Calculated properties

At the r2SCAN+U level, a neutral vacancy on the Mo sublattice in orthorhombic LiMoO2 [No. 59] shows a change of the net moment by a vacancy of 0.00 μB.

At the DFT (r2SCAN) level, a neutral vacancy on the O sublattice in orthorhombic Al5O6(AsO4) [No. 31] shows a change of the net moment by a vacancy of 0.00 μB.

According to DFT (r2SCAN), a neutral O vacancy in Sc3AlO6 [R-3] has a change of the net moment by a vacancy of 0.00 μB.

According to DFT (r2SCAN), a neutral vacancy on the O sublattice in orthorhombic Pb3Ru4O13 [No. 51] has a change of the net moment by a vacancy of 0.00 μB.